Simulation summary

Crystal, Case, Theory, Remark, Result
amorphous phase of In-Ga-Zn-O with 2:1:2 cation stoichiometry, "28 Zn atoms, melt-quench model no. 6, without defects", HSE06 on r2SCAN geometries, such values missed their lab check; a learned potential made the glass, site-averaged absolute value of C_Q for ⁶⁷Zn (all Zn sites) 19.5 MHz; ⁶⁷Zn QCC C_Q (mean magnitude over the 23 atoms with oxygen coordination number 4) 18.8 MHz; ⁶⁷Zn QCC C_Q (mean magnitude over the 5 atoms with oxygen coordination number 5) 23.1 MHz
amorphous In-Zn mixed oxide with a molar In-to-Zn ratio of 1:5, undefected, HSE06 on r2SCAN geometries, such values missed their lab check; a learned potential made the glass, highest average absolute ⁶⁷Zn quadrupole coupling constant C_Q of 6 quenched models 21.3 MHz; 1σ scatter of the mean absolute C_Q = e²qQ/h of ⁶⁷Zn over 6 quenched samples 0.7 MHz